Computed values

At the DFT (r2SCAN) level, an Au₂AgSn₄(101̄1) slab (space group R3̄m, no. 166) (film 3.9 angstroms in thickness) shows a surface formation energy of 0.42 J/m^2.

According to DFT-PBEsol, the (110) surface of Zr2NbAu (space group P4/mmm) (9.7 Å film) has a work function of 4.13 eV.